DFT results

Compound, Space group, Case, Method, Remark, Result, observed
tungsten molybdenum selenide (W3MoSe8), "Pmm2, #25", "S substitutional on Se (SSe) (site 1 of 4), 1/16 substitution", PBE+D3(BJ), -, computed largest energy gap near the Fermi level 0.804 eV; computed E_LUMO − E_HOMO 0.804 eV, -
iron cobalt oxide (Fe3Co3O8), "R-3m, #166", "Ni substitutional on Fe (NiFe) (6-fold site), 1/6 substitution", DFT-PBE, -, density of electronic states g(E) within roughly 0.4 eV on either side of the Fermi level 0.636 states/eV per atom; spin polarization near E_F -61.32 %; total spin magnetic moment of the cell 19.35 μ_B; max. atomic spin moment m_s 3.588 μ_B, -
MoWSe3Te, "P3m1, #156", -, HSE03, "doubtful: the step to a band edge, which was taken from another method's bands, may not hold here", computed largest energy gap near the Fermi level 1.024 eV; computed E_LUMO − E_HOMO 1.024 eV, -
nickel silicide (NiSi), "Pmmn, #59", -, DFT-PBE, doubtful: it includes the strain energy of another functional's geometry, E_f -0.42 eV per atom, "NiSi (Pnma): formation enthalpy -20.5 kcal/mol (298 K, listed as formation energy)"
RuO2, P42/mnm, "(001) surface, 4.6 Å film", DFT-PBEsol, -, surface energy σ 2.31 J/m2, -
Y2AlSnSi2, C2/m, -, PET-OMat-S (machine-learned potential), -, atomic volume 21.3 Å³/atom, -
Sb4Se5S, Pmn21, -, PBE+D3(BJ), -, m_h* (harmonic average over directions) 0.982 mₑ; mixing energy relative to Sb2Se3 and Sb2S3 in the Pnma structure 3.774 meV atom⁻¹, -
lead zirconium titanium oxide (Pb2ZrTiO6), "Pm, #6", "neutral Pb monovacancy (VPb), periodic cell with 30 atoms", DFT-PBEsol, -, average outward breathing displacement of the defect's nearest neighbours 0.209 Å; largest displacement of a host atom 0.784 Å, -
Ge7Si5, "Cm, #8", "neutral Si monovacancy (VSi) (site 4 of 5), 36-atom simulation cell, Si-rich chemical potentials", SevenNet-0 (machine-learned potential), -, energy of formation 1.27 eV, -
Mg3STe2, C2/m, -, DFT-r2SCAN, doubtful, conduction-band effective mass 0.27 mₑ, -
magnesium zinc oxide (MgZnO2), "P3m1, #156", "N substitutional on O (NO) (next to 3 Mg and 1 Zn), 1/16 substitution", DFT-PBE, -, length of lattice vector a 3.296 Å; unit-cell parameter c 10.51 Å; mean distance between the dopant and its 4 nearest neighbours 2.014 Å; volumetric strain based on volume per atom 0.676 %, -
Y2CoGa8, P4/mmm, "In substituting for Ga (site 3 of 3), 12.5% In", DFT (LDA), -, length of lattice vector a 4.196 Å; unit-cell parameter c 10.87 Å; mean distance between the dopant and its 12 nearest neighbours 2.982 Å; volumetric strain based on volume per atom 3.616 %, -
scandium indium nitride (Sc2InN3), "Immm, #71", "neutral Sc monovacancy (VSc), 30-site supercell, all Δμ = 0 relative to the elemental phases", AM05, doubtful: it includes the strain energy of another functional's geometry, energy of formation 9.37 eV, -
Ga2NAs, R3m, "(11-20) surface, 7.1 Å film", DFT-PBEsol, -, VBM depth below vacuum 4.93 eV, -
cadmium manganese oxide (Cd2Mn3O8), "P6_3mc, #186", "N substitutional on O (NO) (next to 3 Mn), 1/16 substitution", DFT-PBE, -, length of lattice vector a 5.909 Å; unit-cell parameter c 10.35 Å; mean distance between the dopant and its 3 nearest neighbours 1.873 Å; volumetric strain based on volume per atom 0.162 %, -
Al3P2As, Cm, -, SevenNet-0+D3(BJ) (machine-learned potential), -, bulk modulus B 89 GPa, -